Q: What does DFT-HSE06 give for Sn_In in In2GeSiO7 in Cm, monoclinic (on 1 of 6 sublattice sites) (remark: doubtful: it includes the strain energy of another functional's geometry)?
A: The substitution energy is 1.96 eV.

Q: What does DFT-HSE06 give for Zr substituting for Nb (site 3 of 6) in Nb3S5 in P1 (1 in 12)?
A: The substitution energy is -0.62 eV.

Task: estimate the DFT-r2SCAN result for P_O in Sr3ScCrO6 in R-3c, rhombohedral (on 1 of 24 sublattice sites) (remark: not the ground state).
Answer: substitution energy 6.99 eV

Q: What does r2SCAN+rVV10 give for Pb_As (site 1 of 3) in SbAs3Te6 in P21/m, monoclinic (on 1 of 12 sublattice sites) (remark: doubtful: it includes the strain energy of another functional's geometry)?
A: The substitution energy is -0.26 eV.

Q: What does DFT-HSE06 give for P_O (next to 1 Mg and 3 Ti) in karrooite (MgTi2O5) (on 1 of 30 sublattice sites)?
A: The substitution energy is 7.98 eV.

Task: estimate the DFT-PBEsol result for Rh_Ti in cubic TiS2 (on 1 of 16 sublattice sites) (remark: doubtful).
Answer: substitution energy 3.05 eV

Q: What does SevenNet-0 (machine-learned potential) give for Mo_Co in B20 CoSi (on 1 of 16 sublattice sites)?
A: The substitution energy is 0.78 eV.

Q: What does DFT-HSE06 give for Cu_Au in Zr2PdAu in P4/mmm, tetragonal (on 1 of 8 sublattice sites)?
A: The substitution energy is 0.93 eV.

Task: estimate the DFT-HSE06 result for Ge substituting for Mo (site 1 of 2) in MoN in P63/mmc (1 in 16) (remark: doubtful: it includes the strain energy of another functional's geometry).
Answer: substitution energy 3.28 eV

Q: What does DFT-HSE06 give for Gd_Y (site 2 of 2) in hexagonal YInO3 in P63cm, hexagonal (on 1 of 6 sublattice sites) (remark: doubtful: it includes the strain energy of another functional's geometry)?
A: The substitution energy is 0.42 eV.

Q: What does SOGGA give for Bi_Si (site 1 of 2) in B3Si in Imma, orthorhombic (on 1 of 16 sublattice sites)?
A: The substitution energy is 2.68 eV.

Q: What does r2SCAN+SOC give for Ag_Mg (next to 9 In and 3 Mg) in Mg4In3 in P63/m, hexagonal (on 1 of 16 sublattice sites) (remark: doubtful: it includes the strain energy of another functional's geometry)?
A: The substitution energy is 0.14 eV.